{"compound": "cerium indium germanide Ce₂InGe₂", "space_group": "P4/mbm, #127", "method": "DFT (r2SCAN)", "per-atom electron population of the occupied Ce(5d) states": 2.2, "centroid of the occupied Ce 5d PDOS (EF = 0) [eV]": -2.31, "per-atom electron population of the occupied Ce(4f) states": 1.1, "centroid of the occupied Ce 4f PDOS (EF = 0) [eV]": -0.51, "per-atom electron population of the occupied In(5s) states": 1.2, "centroid of the occupied In 5s PDOS (EF = 0) [eV]": -5.49}
{"compound": "Rb2CaF4", "space_group": "I4/mmm", "method": "DFT (r2SCAN)", "per-atom electron population of the occupied Rb(4p) states": 6.0, "occupied Rb 4p band centre relative to the VBM [eV]": -7.24, "per-atom electron population of the occupied F(2p) states": 5.8, "occupied F 2p band centre relative to the VBM [eV]": -0.68}
{"compound": "maximum microcline (AlKSi₃O₈)", "method": "DFT (r2SCAN)", "per-atom electron population of the occupied K(3p) states": 6.0, "occupied K 3p band centre relative to the VBM [eV]": -10.85, "per-atom electron population of the occupied Al(3p) states": 0.7, "occupied Al 3p band centre relative to the VBM [eV]": -3.33, "per-atom electron population of the occupied Si(3p) states": 0.9, "occupied Si 3p band centre relative to the VBM [eV]": -4.48}
{"compound": "Sc2Pt4GaSi", "space_group": "Amm2", "method": "DFT (r2SCAN)", "per-atom electron population of the occupied Sc(3d) states": 1.8, "centroid of the occupied Sc 3d PDOS (EF = 0) [eV]": -2.54, "per-atom electron population of the occupied Pt(5d) states": 9.0, "centroid of the occupied Pt 5d PDOS (EF = 0) [eV]": -3.67, "per-atom electron population of the occupied Ga(4s) states": 1.2, "centroid of the occupied Ga 4s PDOS (EF = 0) [eV]": -7.23}
{"compound": "ScFe2Ga2C", "space_group": "P4/mmm", "method": "DFT (r2SCAN)", "per-atom electron population of the occupied Ga(4p) states": 2.4, "centroid of the occupied Ga 4p PDOS (EF = 0) [eV]": -3.61, "per-atom electron population of the occupied C(2p) states": 3.4, "centroid of the occupied C 2p PDOS (EF = 0) [eV]": -4.74}
{"compound": "6H-Ir₂SmBa₃O₉", "method": "DFT (r2SCAN)", "per-atom electron population of the occupied Ba(5p) states": 5.9, "centroid of the occupied Ba 5p PDOS (EF = 0) [eV]": -12.28, "per-atom electron population of the occupied Sm(5d) states": 1.4, "centroid of the occupied Sm 5d PDOS (EF = 0) [eV]": -3.72, "per-atom electron population of the occupied Ir(5d) states": 6.5, "centroid of the occupied Ir 5d PDOS (EF = 0) [eV]": -4.24}
{"compound": "SrNiGa₄ intermetallic", "space_group": "Cmcm, #63", "method": "DFT (r2SCAN)", "per-atom electron population of the occupied Ni(3d) states": 8.9, "centroid of the occupied Ni 3d PDOS (EF = 0) [eV]": -2.13, "per-atom electron population of the occupied Ga(4s) states": 1.2, "centroid of the occupied Ga 4s PDOS (EF = 0) [eV]": -6.03, "per-atom electron population of the occupied Ga(4p) states": 2.2, "centroid of the occupied Ga 4p PDOS (EF = 0) [eV]": -3.05}
{"compound": "Ti₁₂CoGa₃ intermetallic", "space_group": "Pmm2, #25", "method": "DFT (r2SCAN)", "per-atom electron population of the occupied Ga(4p) states": 2.8, "centroid of the occupied Ga 4p PDOS (EF = 0) [eV]": -2.58}
{"compound": "barium cerium actinium selenide Ba₂CeAcSe₄", "space_group": "P2/m, #10", "method": "r²SCAN+rVV10", "per-atom electron population of the occupied Ba(5p) states": 6.0, "centroid of the occupied Ba 5p PDOS (EF = 0) [eV]": -14.43, "per-atom electron population of the occupied Ce(5d) states": 1.9, "per-atom electron population of the occupied Ce(4f) states": 1.3, "centroid of the occupied Ce 4f PDOS (EF = 0) [eV]": -0.77, "per-atom electron population of the occupied Ac(6d) states": 2.2}
{"compound": "C₆H₄N₄S₃", "space_group": "P2₁/c, #14", "method": "r²SCAN+rVV10", "per-atom electron population of the occupied S(3p) states": 3.8, "occupied S 3p band centre relative to the VBM [eV]": -3.33}
{"compound": "Sr₃Au₂ intermetallic", "space_group": "R3̄, #148", "method": "DFT (r2SCAN)", "per-atom electron population of the occupied Au(5d) states": 9.9, "centroid of the occupied Au 5d PDOS (EF = 0) [eV]": -4.74}
{"compound": "Ta₄BC₂", "space_group": "Cmcm, #63", "method": "DFT (r2SCAN)", "per-atom electron population of the occupied Ta(5d) states": 3.8, "centroid of the occupied Ta 5d PDOS (EF = 0) [eV]": -3.73, "per-atom electron population of the occupied B(2p) states": 2.6, "centroid of the occupied B 2p PDOS (EF = 0) [eV]": -3.59, "per-atom electron population of the occupied C(2p) states": 3.3, "centroid of the occupied C 2p PDOS (EF = 0) [eV]": -5.01}